DFT results

Crystal; Space group; Case; Functional; H vibrational energy ħω (lowest of three modes, frozen host lattice) [meV]; Intermediate ħω of the three localized H modes in a rigid host lattice [meV]; Highest of the three localised-mode energies of hydrogen (frozen host) [meV]
CoSi; P2₁3; hydrogen trapped by the silicon vacancy, H adjacent to 3 Co; r²SCAN; 127; 127; 135